DFT results

Formula, Symmetry, Theory, Energy of mixing from Co3Ni and Pt3Ni in the Pm-3m structure [meV/atom], Poisson's ratio (Hill average), Longitudinal speed of sound in a polycrystal [km/s], Transverse speed of sound in a polycrystal [km/s], Elastic Debye temperature [K]
CoPt5Ni2, No. 139, PBEsol, -2.605, 0.317, 4.805, 2.488, 348.0